crystal & symmetry & system & theory & calculated minimum direct band gap [eV] \\
\hline
hafnium silicate & Cmmm, #65 & under uniaxial strain of +0.75% in the [001] direction & HSE06@PBE & 3.734 \\